1. Ag at the Σ17 (410)[001] symmetric tilt grain boundary in fcc Cu, substituting for Cu, 3.79 solute atoms per nm²: LAK + Landauer transport (remark: the same calculation in r2SCAN missed its lab check on pure metals' clean boundaries; may not be converged) solute-induced increase in specific grain boundary resistance 0.033 fΩ m², RA 0.166 fΩ m², average reflection probability R 15.8 %, G/A (Landauer) 0.9528 ×10¹⁵ S/m²